Calculated properties

* ScYRb₂S₄ (space group P3̄m1, No. 164): r2SCAN+D3(BJ)-ATM volume per atom 25.5 A^3/atom
* Zn₃Hg₃CdTe₇ (space group R3m, No. 160), neutral Te-site vacancy (site 2 of 7), periodic cell with 42 atoms: DFT (r2SCAN) mean radial shift ⟨Δr⟩ of the defect's first neighbours (negative if inward) -0.433 angstrom, maximum host-atom displacement 0.992 angstrom
* ordered Mg₀.₅Zn₀.₅Sc (space group P4/mmm, No. 123), neutral Sc-on-Mg antisite, periodic cell with 32 atoms: r2SCAN+D3(BJ) average DOS within approximately ±0.4 eV of the Fermi level 0.956 states/eV per atom
* SnPd₂SrAs (space group P4/nmm, No. 129), neutral As-site vacancy, periodic cell with 30 atoms: v2-sregTM average DOS within approximately ±0.4 eV of the Fermi level 0.484 states/eV per atom